Computed values

| Compound | Case | Method | Remark | ⁶⁹Ga quadrupole coupling constant [MHz] | Voronoi spin population of the atom [electrons] |
|---|---|---|---|---|---|
| hexagonal GaN | (F_N + Zn_Ga) complex, charge 0, spin 1/2, about C1 symmetry, nucleus: Ga with 3 N at 1.95 to 1.96 Å, with the most spin | PBEsol on HSE06 geometries | this charge is never the stable one | 33.9 | 0.317 |